MgGaAlSeSTe2 (space group P1) was studied in WC (remark: doubtful: it includes the strain energy of another functional's geometry), where its E_form equals -0.69 eV per atom. tetragonal AgScSnO4 (space group I-4, no. 82) was studied in rVV10, where its V/N equals 18.3 Å³ per atom. tetragonal TiGeO4 (space group I-4m2, no. 119) (under biaxial strain of -3% in the (001) plane) was studied in DFT (r2SCAN), where its V/N equals 10.8 Å³ per atom. monoclinic In4Al2AsPSb4 (space group C2, no. 5) (at a pressure of 3 GPa) was studied in SevenNet-l3i5 (machine-learned potential), where its V/N equals 29.5 Å³ per atom. rhombohedral ScNbP2 (space group R3m, no. 160) was studied in MACE-MPA-0 (machine-learned potential), where its E_form equals -1.17 eV per atom. Within DFT (r2SCAN), tetragonal NaHS (space group I4/m, no. 87) is found to have a static dielectric constant of 9.2. Experiment gives unstrained Al4C3 (D7_1, R-3m) a = 3.32, c = 24.95 Å. Experiment gives unstrained Al4C3 (R-3m) a density of 2.99 g/cm³ (specific gravity). Within DFT (r2SCAN), rhombohedral Al4C3 (uniaxial strain ε = +2% along [11-20]) is found to have a c of 24.88 Å, a calculated density of 2.954 g/cm3, an average nearest-neighbor distance ⟨dNN⟩ of 1.960 Å, a shortest Al nearest-neighbour distance of 1.914 Å, a distance from Al to its farthest first-shell neighbor of 2.195 Å and a strain averaged over the two transverse directions of -0.418 %. Y2TiRh3 (space group P4/mmm) was studied in DFT (r2SCAN), where its E_form equals -0.82 eV per atom. tetragonal Li2CdTiO4 (space group I-4, no. 82) was studied in r²SCAN+D3(BJ), where its hole effective mass (harmonic mean over directions) equals 2.483 m₀ and its frequency of the highest optical mode at Γ in the computed cell equals 735.0 cm⁻¹. monoclinic CaV2O6 (space group C2/m, no. 12) ((001)-plane biaxial strain: -4.5%, cell clamped out of plane) was studied in DFT (r2SCAN), where its average nearest-neighbor distance ⟨dNN⟩ equals 1.757 Å, its shortest O nearest-neighbour distance equals 1.617 Å and its distance from O to its farthest first-shell neighbor equals 2.028 Å. Within r²SCAN+D3(BJ), rhombohedral BiSb3SeTe5 (space group R3m, no. 160) is found to have an E_form of -0.20 eV per atom. MgTiAuLi (space group F-43m) was studied in DFT (r2SCAN), where its calculated density equals 7.081 g/cm3, its average nearest-neighbor distance ⟨dNN⟩ equals 2.760 Å, its unit cell dimension a equals 6.374 Å and its mean Li-site bond distance (CN = 8) equals 2.760 Å.